Simulation summary

Q: What does r²SCAN+U give for BeMnAl$_{2}$O$_{6}$ in No. 4?
A: The shear modulus is 150 GPa and the Young's modulus is 370 GPa.

Task: estimate the DFT (r2SCAN) result for Y$_{3}$Ir in No. 62.
Answer: volume 27.2 Å³/atom